Calculated properties

Calculations on an ordered monolayer of the carboxylic acid C19H38O2 (R-COOH → RCOO* + ½ H2, R = octadecyl) on pristine (110) facet of Nb (4.34 × 10¹⁴ molecules/cm², 1 per cell) with optB88-vdW on rev-vdW-DF2 geometries (remark: not checked against measurements; noisy by about 0.05 eV) yield a WF of the uncoated surface of 4.71 eV. Calculations on an ordered monolayer of the carboxylic acid C12H25NO2 (R-COOH → RCOO* + ½ H2, R = 11-aminoundecyl) on pristine (111) facet of Ir (3.93 × 10¹⁴ molecules/cm², 1 per cell) with rev-vdW-DF2 (remark: not checked against measurements) yield a WF of the uncoated surface of 5.78 eV.